Computed values

Os₂LaB₂ [Fddd] by r2SCAN → ρλ product along the least favorable axis 42.9 ×10⁻¹⁶ Ω m²